{"compound": "rhombohedral CdZn3Se2Te2", "space_group": "R3m, #160", "method": "r²SCAN+D4", "cell volume per atom [A^3/atom]": 26.8}
{"compound": "tetragonal MnCoTe2", "space_group": "P-4m2, #115", "method": "rVV10", "remark": "doubtful", "cell volume per atom [A^3/atom]": 23.6}